Computed values

compound & symmetry & system & method & remark & result \\
\hline
Ba4Au3Al & Pmm2 & neutral Al-on-Au antisite (site 2 of 3), 32-atom cell, from the pure elements & DFT (PBEsol) & - & E_form 1.15 eV \\
Ru2Co2NiAl5 & #166 & (11-20) facet, 6.1 Å film & HSE12s & - & work function φ 4.73 eV \\
ordered PdSe0.25S1.75 & #156 & - & HSE06+D3(BJ) & - & calculated band gap 0.00 eV \\
RhAl6Ge2 & P-62m & - & DFT (PBEsol) & - & elastic modulus C33 168.3 GPa; elastic modulus C44 52.62 GPa; Poisson's ratio (Voigt–Reuss–Hill average) 0.259; speed of sound (longitudinal, polycrystalline) 6.143 km/s; S-wave velocity of the polycrystalline material 3.506 km/s; Debye temperature derived from elastic moduli 457.5 K \\
Sc3TaNb2C6 & #12 & - & DFT (PBEsol) & - & calculated band gap 0.00 eV \\
ordered GaSe0.75S0.25 & #26 & neutral Ga vacancy (VGa) (site 3 of 4), 32-atom cell & GAM & doubtful: the cells may be in different spin or electronic states, so their differences needn't come from the stated change & calculated largest gap near EF 1.206 eV \\
PtPd5 & P-6m2 & Fe substituting for Pd (site 2 of 3), 1 in 45 & DFT (PBEsol) & doubtful & substitution energy -0.79 eV \\
Hf2PdCu2 & P4/mbm & (101) surface, 12.3 Å film & vdW-DF & - & work function φ 3.38 eV \\
Pb5SnS6 & #12 & (010) facet, 12.5 Å film & DFT-LDA & doubtful: it includes the strain energy of another functional's geometry & E_surf 0.48 J/m² \\
CoPdZn2 & #123 & (110) facet, 6.2 Å film & DFT (PBEsol) & - & magnetic moment 0.23 Bohr magnetons per atom \\
Nb3Mo2Ru & - & (010) surface slab, about 14 Å thick ({110} on the underlying cubic axes), with Ag for the outermost Ru & DFT (PBEsol) & - & calculated band gap 0.00 eV \\
Ru2Rh2NiAl5 & - & (110) film, about 8 Å thick, with Ir for the outermost Ru & r2SCAN meta-GGA & - & work function φ 4.91 eV \\